Simulation summary

Q: What does HSE06 give for an Al vacancy near the interface of Si3N4 on the polar faces of Al0.25Ga0.75N (3.2 Å into the Al0.25Ga0.75N from interface 1, the metal face, (0001), of Al0.25Ga0.75N against Si3N4, at a site bonded to 4 N) (remark: one site in one model; this method missed its lab check)?
A: The isotropic HFCC (14N) of the atom with the largest spin population, charge state 0 is 12.1 MHz.